PBEsol gives Hf2MnCo3 [R-3m] (under biaxial strain of -1% in the (0001) plane) a lattice constant a of 4.829 Å, a lattice constant c of 11.60 Å, a density of 12.52 g/cm³, a mean distance to the nearest neighbour of 2.516 Å, a shortest distance from Hf to its first shell of neighbours of 2.782 Å and a longest distance from Hf to its first shell of neighbours of 2.945 Å.